Computed values

According to r2SCAN molecular dynamics, the recoil ejection of F from the surface of hydroxylated monoclinic HfO2(-111) (2.3 terminal and 2.3 bridging OH per nm²) with OH replaced by F at 3.1 per nm² (kick along the outward normal to the F atom, which has 2 F-Hf bonds to the surface and lies 1.11 Å below the highest atom, 1.31 nm² cell at 0 K, one trajectory after a recoil of 8.337 eV) (remark: the fragment may still share charge with the slab where its flight was stopped) has an upward displacement of the F atom at 59.38 fs of 3.53 Å. At the r2SCAN molecular dynamics level, the recoil ejection of F from the surface of F-modified Al(111) (10.9 F nm⁻² added to the bare surface) (kick along the outward normal to the F atom, which has 1 F-Al bond to the surface and is outermost, 0.83 nm² cell at 0 K, one trajectory after a recoil of 8.906 eV) shows an upward displacement of the F atom at 5.88 fs of 0.54 Å, an upward displacement of the F atom at 12.74 fs of 1.07 Å, an upward displacement of the F atom at 19.54 fs of 1.51 Å, an upward displacement of the F atom at 29.22 fs of 2.03 Å, an upward displacement of the F atom at 40.29 fs of 2.56 Å and an upward displacement of the F atom at 50.22 fs of 3.00 Å.